Simulation summary

At the r2SCAN level, CuGaS₂:Be ([Be] = 10^16.5 cm⁻³, growth temperature 925 °C, anion share 1, Cu share 1) (remark: in holes, at the solubility limit) shows a doping limit in cm⁻³ (log10) of 21.18.